dinickel silicide (Ni$_2$Si) [Pnma], W in solid solution, chemical-potential range limited by precipitation of the pure elements or by vacancies forming spontaneously, without other compounds as competing phases by optB86b-vdW on r2SCAN geometries (remark: the same calculation in r2SCAN missed its lab check) -> equilibrium activation energy Q for diffusion via Ni vacancies in the Ni-rich limit, measured from its lowest-energy site 3.07 eV, equilibrium activation energy for diffusion by the Ni vacancy mechanism, relative to its most stable site (Si-rich limit) 1.98 eV
trinickel silicide (Ni$_3$Si) [Pm$\bar{3}$m], Ti in solid solution, chemical-potential range limited by precipitation of the pure elements or by vacancies forming spontaneously, without other compounds as competing phases by RPBE on r2SCAN geometries (remark: the same calculation in r2SCAN missed its lab check; this route is in doubt) -> equilibrium activation energy Q for diffusion via Ni vacancies in the Ni-rich limit, measured from its lowest-energy site 3.69 eV, equilibrium activation energy for diffusion by the Ni vacancy mechanism, relative to its most stable site (Si-rich limit) 1.63 eV